parallel GaS homobilayer undergoing a sliding-induced stacking transition from AbbA BccB to AbbA CaaC, under a normal load of 2 GPa, stacking sequence read from the bottom, uppercase = anion
functional: LDA
remark: not checked against measurements
lattice constant (fixed at the monolayer value): 3.532 Å
change in the electrostatic potential step (top vacuum minus bottom vacuum): 79.5 mV
switchable 2D polarization (half the absolute change in out-of-plane dipole moment per unit area): 0.352 pC/m
energy barrier to lateral sliding of the layers: 30.02 meV per unit cell
E_barrier/A for interlayer sliding: 2.778 meV/Å²
maximum interlayer shear stress: 686 MPa

an antiparallel bilayer of MgBr2 on HfSe2 sliding from AbC AcB to AbC BaC stacking, sites lettered from the bottom, anions in capitals, strained to a common lattice
functional: LDA
remark: not checked against measurements
lattice const.: 3.703 Å
change in the electrostatic potential step (top vacuum minus bottom vacuum): -80.0 mV
switchable 2D polarization (half the absolute change in out-of-plane dipole moment per unit area): 0.354 pC/m
sliding barrier out of AbC AcB stacking: 17.41 meV per unit cell
sliding energy barrier per unit area, starting from AbC AcB stacking: 1.466 meV/Å²
sliding barrier out of AbC BaC stacking: 6.17 meV per unit cell

α-In2Se3-type monolayer Al2SSe2 (Se-Al-S-Al-Se, bottom to top), polar starting point (bottom metal in tetrahedra, top metal in octahedra), relaxed
functional: LDA
remark: not checked against measurements
lattice const.: 3.663 Å
thickness t between the top and bottom planes of atoms: 6.01 Å
height of the middle anion above the metals' mean: 0.361 Å
2D sheet polarization normal to the plane (positive toward the top): -17.44 pC/m
V(top vacuum) − V(bottom vacuum): -1.969 V

bilayer of α-In2Se3-type In2S3 (fourfold side down) on α-In2Se3-type In2S3 (fourfold side up) sliding from AcBbA BcCaB to AcBbA CaAbC stacking, under a normal load of 2 GPa, stacking sequence read from the bottom, uppercase = anion
functional: r2SCAN+rVV10
remark: not checked against measurements; a layer's own planes slip at some shifts, so it may keep its form only by symmetry
lattice constant (fixed at the monolayer value): 3.868 Å
change in the electrostatic potential step (top vacuum minus bottom vacuum): -54.4 mV
switchable 2D polarization (half the absolute change in out-of-plane dipole moment per unit area): 0.241 pC/m

a 6-layer stack of BN in Ab Bc Ab Ca Ab Bc stacking, sites lettered from the bottom, anions in capitals
functional: r2SCAN+rVV10
lattice constant (fixed at the monolayer value): 2.498 Å
electrostatic potential difference (vacuum above minus vacuum below): 114.6 mV
2D sheet polarization normal to the plane (positive toward the top): 1.015 pC/m

ZrSSe-on-ZrS2 bilayer, with the ZrSSe layer ordered S-Zr-Se upward, going from AbC AbC to AbC BcA stacking by sliding, stacking listed bottom to top, anions in uppercase, layers strained to a common in-plane lattice constant
functional: rev-vdW-DF2
remark: not checked against measurements
lattice const.: 3.685 Å
change in the electrostatic potential step (top vacuum minus bottom vacuum): -6.9 mV
switchable 2D polarization (half the absolute change in out-of-plane dipole moment per unit area): 0.030 pC/m

HfSSe-on-ZrS2 bilayer, with the HfSSe layer ordered S-Hf-Se upward, going from AbC AbC to AbC BcA stacking by sliding, stacking listed bottom to top, anions in uppercase, layers strained to a common in-plane lattice constant
functional: LDA
remark: not checked against measurements
lattice const.: 3.613 Å
change in the electrostatic potential step (top vacuum minus bottom vacuum): -30.6 mV
switchable 2D polarization (half the absolute change in out-of-plane dipole moment per unit area): 0.135 pC/m
sliding activation energy out of AbC AbC stacking: 38.37 meV per unit cell
sliding energy barrier per unit area, starting from AbC AbC stacking: 3.395 meV/Å²
sliding barrier out of AbC BcA stacking: 0.67 meV per unit cell

ZrS2-supported SnSSe layer (S-Sn-Se bottom to top) under the AbC AcB → AbC BaC sliding transition, stacking listed bottom to top, anions in uppercase, layers strained to a common in-plane lattice constant
functional: optB86b-vdW
remark: not checked against measurements
lattice const.: 3.700 Å
change in the electrostatic potential step (top vacuum minus bottom vacuum): -68.2 mV
switchable 2D polarization (half the absolute change in out-of-plane dipole moment per unit area): 0.302 pC/m